Simulation summary

Compound	Space group	Case	Method	Remark	Result
AgZr₂Sc₆	-	(101̄0) slab, approximately 15 Å thick, indexed in the unit cell of the ordered structure	HSEsol	-	electronic DOS in a window of about ±0.2 eV centered on the Fermi energy 1.094 states/eV per atom
CoNb	P6₃/mmc	point defect V_Nb⁰ (16-fold site), 36-atom host supercell, Nb-rich regime	HSE06	doubtful: it includes the strain energy of another functional's geometry	defect formation energy 2.74 eV
Ga₅RuY	P4/mmm	point defect Fe_Ru, 1 out of 4	optB88-vdW	-	electronic DOS in a window of about ±0.4 eV centered on the Fermi energy 0.365 states/eV per atom
Ba2AuCu	Amm2	-	vdW-DF3-opt2	-	electronic DOS in a window of about ±0.4 eV centered on the Fermi energy 0.719 states/eV per atom
BiTi₂Hf₂Sb	I4mm	(100) surface plane, 4.0 Å slab	HSE06	-	work function Φ 3.62 eV
Si₄C	C2/m	point defect V_C⁰, 30-atom host supercell, Si-rich regime	WC	doubtful: it includes the strain energy of another functional's geometry	defect formation energy 0.64 eV
Rh₄YCaGe₄	P4/mmm	point defect Zr_Y, 1 out of 4	HSE06	-	energy of substitution 1.19 eV
ordered Mg₀.₇₅Hg₀.₂₅S	P4̄3m	point defect Bi_Mg, 1 out of 12	r²SCAN+D3(BJ)	-	energy of substitution 4.69 eV